orthorhombic Cu3Ni3Sn2 in No. 47 | PET-OMat-S (machine-learned potential) | volume 13.6 Å³ per atom